Simulation summary

amorphous InGaZnO4, Zn atom (bonded to 5 O; 3.68 Å from the defect) at interstitial H (charge -1; as H on metal; nearest metals Zn at 1.7 Å, Zn at 1.8 Å, In at 2.2 Å, Zn at 2.5 Å and In at 3.2 Å) by r2SCAN (remark: such values missed their lab check; a learned potential made the glass; usually not the lowest form at this charge) => quadrupole coupling C_Q of ⁶⁷Zn -17.9 MHz, field-gradient asymmetry η 0.49